First-principles data

Within r²SCAN, an O atom (bonded to 4 In; 3.04 Å from the defect) at an O vacancy (charge 0; the missing O was bonded to 2 In and 1 Ga; nearest metals Ga at 1.5 Å, In at 1.6 Å, In at 2.3 Å, In at 3.2 Å and In at 3.5 Å) in amorphous phase of In-Ga-Zn-O with 10:1:1 cation stoichiometry (remark: not checked against measurements; a learned potential made the glass; with the core hole its sign may differ) is found to have an initial-state O 1s core-level shift (CLS) from the mean O binding energy in the defect-free film of 0.58 eV and an initial-state contribution to the O 1s binding energy shift, referenced to the same atom with no defect present of 0.17 eV.

Copper incorporated on the aluminum sublattice (CuAl) in ordered In0.5Al0.5P (P-4m2, #115) was studied in r²SCAN with HSE06 band edges (remark: less sure for a partly filled d or f shell; this method missed its lab check), where its ε(-/2-) − Ev equals 1.14 eV and its Ec − ε(-/2-) equals 1.13 eV.

Mg/Nb co-substituted Pca2₁ Hf0.5Zr0.5O2 (Mg on 6.25% of cation sites, Nb on 12.5% of cation sites) (stress-free, one quasi-random Hf13Zr13Nb4Mg2O64 cell, single domain, axis 1 the long one and 3 along the polarization as counted from fluorite) was studied in LDA (remark: not checked against measurements), where its piezoelectric coefficient d33 equals -2.8 pm/V, its piezoelectric coefficient d31 equals -2.3 pm/V, its piezoelectric coefficient d32 equals -2.4 pm/V, its piezoelectric coefficient d15 equals -2.0 pm/V, its piezoelectric coefficient d24 equals 9.1 pm/V and its d33,f (clamped film, along c) equals -4.30 pm/V.

Within rev-vdW-DF2, a 6-atom Co cluster on β-Si3N4(10-10) with 4.5 NH2 and 4.5 NH per nm² (lowest form found, unreacted with the surface) (remark: the same calculation in r2SCAN+rVV10 missed its lab check; may include a change of the surface itself; an atom lies within the surface; rests on an intact structure that is metastable against reacting with the surface) is found to have a single-atom removal energy, referenced to an isolated adatom on the surface of 2.87 eV.

Within HSE06, interstitial H near the a-Al2O3/a-SiO2 interface (4.7 Å into the amorphous SiO2 from interface 1, bonded to 1 O at charge +1, bonded to 1 Si at charge -1) (remark: one site in one model; a metastable level; includes a wider rearrangement of the stack; the H stays a proton, with its electrons on the stack's own atoms; not converged with the cell's size; this method missed its lab check) is found to have a (+1/0) charge transition level above the VBM of amorphous Al2O3 of 4.68 eV, a thermodynamic transition level (+1/0), energy below the conduction band minimum of amorphous Al2O3 of 0.75 eV, a (+1/0) charge transition level above the VBM of amorphous SiO2 of 5.20 eV and a thermodynamic transition level (+1/0), energy below the conduction band minimum of amorphous SiO2 of 2.27 eV.

N diffusion along the coincidence interface of Mo(110) with N-terminated wurtzite AlN(000-1) (matched at 6:5 surface cells, rotated by 19.5°, AlN strained by 1.4% and -0.6%) was studied in RPBE (remark: the same calculation in r2SCAN missed its lab check; an idealized interface), where its ΔE for moving the solute from its most stable bulk Mo site to the segregation site (negative = downhill) equals -1.48 eV.

Within rev-vdW-DF2//r²SCAN+rVV10, NO on hydroxylated w-ZnO(0001) with 5.6 bridge-bonded OH per nm² (coverage 0.92 per nm², intact) (remark: not checked against measurements; a self-trapped state could be lower; the gap nearly closes, so it's sensitive to the cell and method; the slab has an unscreened polarization field; a bond of the surface opens) is found to have an energy of adsorption, negative when adsorption is favorable of -0.78 eV.

the reaction HI* + O* → OH* + I* on Si-terminated Mo5Si3(110) was studied in harmonic transition-state theory on RPBE//rev-vdW-DF2, where its log₁₀(k1/s⁻¹), forward step, per site with θ = 1 for each adsorbed reactant, T = 200 °C equals 9.8, its log₁₀(k1/s⁻¹), forward step, per site with θ = 1 for each adsorbed reactant, T = 300 °C equals 10.3, its log₁₀(k1/s⁻¹), forward step, per site with θ = 1 for each adsorbed reactant, T = 400 °C equals 10.7 and its log10 of the reverse rate constant in s⁻¹ at 300 °C, per site at unit coverages equals -0.8.

Cleavage along the (110) plane of SiTi (Pnma, #62) (FeB-type structure, axes b < c < a, cut between atomic planes 0.47 Å apart, with Ti outermost on both sides) was studied in r²SCAN+rVV10 on r²SCAN geometries (remark: not checked against measurements), where its relaxed work of separation W_sep in the 1×1 surface cell (both surfaces combined) equals 4.30 J/m^2, its unrelaxed work of separation (both surfaces combined) equals 4.74 J/m^2 and its rigid-block cohesive strength estimated at the separation of maximum traction in r2SCAN equals 31.6 GPa.

Within binary-encounter-Bethe (BEB) theory on Hartree-Fock orbitals with an ωB97M-V threshold, gaseous TiCl4(py) (name: tetrachloro(pyridine)titanium) (remark: not checked against measurements) is found to have a total electron-impact ionization cross section at 12 eV of 0.337 Å², a total electron-impact ionization cross section at 15 eV of 2.85 Å², a total electron-impact ionization cross section at 20 eV of 8.75 Å², a total electron-impact ionization cross section at 30 eV of 17.2 Å², a total electron-impact ionization cross section at 50 eV of 24.4 Å² and a total electron-impact ionization cross section at 70 eV of 26.0 Å².

the dissociation of adsorbed HCOOH to adsorbed HCO and OH on the Ir(111) surface with CO preadsorbed at a coverage of 3.9 nm⁻² (1.03 nm² cell) was studied in harmonic transition-state theory on RPBE//rev-vdW-DF2 (remark: the reactant is unbound in this method, so this means little), where its log10(kf/s⁻¹) at 200 °C equals 3.9, its log10(kf/s⁻¹) at 300 °C equals 5.3 and its log10(kf/s⁻¹) at 400 °C equals 6.3.

Within LAK on r²SCAN geometries, a Zn atom (bonded to 4 O; 3.86 Å from the defect) at interstitial H (charge -1; as H on metal; nearest metals Zn at 1.7 Å, Zn at 1.8 Å, Zn at 2.3 Å, Zn at 2.4 Å and Zn at 2.7 Å) in amorphous oxide of Ga and Zn in the atomic ratio 1:1 (remark: such values missed their lab check; a learned potential made the glass; usually not the lowest form at this charge; includes a lasting rearrangement of the glass) is found to have a zinc-67 quadrupolar coupling C_Q of -22.8 MHz.

Iridium incorporated on the indium sublattice (IrIn) in InP (charge +2, atom: P with 1 Ir at 2.27 Å and 3 In at 2.66 Å, 2.3 Å from the defect) was studied in r²SCAN, where its ground-state Bader charge of P equals -0.45 e and its P Bader charge variation ΔQ with respect to the perfect lattice equals 0.37 e.

Within r²SCAN+rVV10 on rev-vdW-DF2 geometries, an ordered monolayer of the alkyne C10H18 (R-C≡CH → RCC* + ½ H2, R = octyl) on bare (110) surface of RuAl (remark: this kind of calculation missed its lab check; r2SCAN+rVV10's magnetism here may be an artefact) is found to have a SAM packing density with the lowest energy per adsorbate (3.19 vs 3.99 vs 5.32) of 3.99 molecules/nm².

*MoO2Br2 → *MoO2Br + *Br on CO*-precovered Mo(321), 7.2 CO* nm⁻² (1.11 nm² cell) was studied in rev-vdW-DF2 (remark: this method missed its lab check on clean surfaces' barriers; the saddle has no imaginary mode on a rigid slab; the layer rearranges into a higher form than its reference, and a lower one may exist), where its transition-state energy relative to the gas-phase reactant equals -4.00 eV.

The silicon–hydrogen complex (Si_C–H_i) in 4H-CSi (on the quasi-cubic site of C, net spin 1 μB at charge 0 and 0 μB at charge -1, in a metastable form at charge 0) was studied in HISS + one-dimensional multiphonon theory with HSE06 coupling (remark: one charge is never the lowest (negative U); from an extrapolated curve; other routes probably dominate; such values missed their lab check badly, and real capture can be far faster), where its direct multiphonon-emission cross section for valence-band hole capture at 300 K, q = -1 equals 4.1e-22 cm².